Simulation summary

According to r2SCAN meta-GGA, the (110) surface of CuInTe2 [I-42d] has an ionization energy of 4.82 eV.